DFT results

the reaction MoBr4* → MoBr3* + Br* on Mo(110) precovered with 5.3 Br per nm², 1.12 nm² cell
functional: rev-vdW-DF2
remark: this method missed its lab check on clean surfaces' barriers; the layer rearranges into a higher form than its reference, and a lower one may exist; the barrier may be too high, as the path starts above the reactants' lowest state; no saddle, and the path may rise further
highest energy on the proposed pathway, referenced to products adsorbed on separate slabs: 1.12 eV